Calculated properties

one-shot HSE06 on r2SCAN+rVV10 orbitals and geometries gives a vacuum-separated ZrO2 (001) slab containing 2 cation planes and constructed from the tetragonal structure (space group P42/nmc) (3.6 x 3.6 x 5.2 Å reference cell for hkl, uncovered surfaces) (remark: this method missed its lab check; the k-mesh can miss a band edge) an ionisation energy (from the bulk band edge, mean of both faces) of 8.20 eV.

r2SCAN+rVV10 gives a substrate-free HfO2 film with a thickness of 7 cation layers, cut parallel to the (100) plane of the polar Pca21 crystal (polar axis along c, clean surfaces) (remark: not checked against measurements; the k-mesh can miss a band edge) an ionisation energy (mean of both faces) of 7.67 eV, an electron affinity (mean of both faces) of 3.38 eV and a calculated band gap (counting any surface states) of 4.29 eV.

one-shot HSE06 on r2SCAN+rVV10 orbitals and geometries predicts that a substrate-free Hf0.5Zr0.5O2 film with a thickness of 6 cation layers, cut parallel to the (100) plane of the polar Pca21 crystal (P along c, Hf and Zr ordered on alternate planes, 2 NH substituted for as many O per 26 Å² on each face) (remark: this method missed its lab check; sensitive to the arrangement of H; the k-mesh can miss a band edge) has an ionisation energy (from the bulk band edge, polarization's positive face) of 6.57 eV and an ionisation energy (from the bulk band edge, polarization's negative face) of 6.74 eV.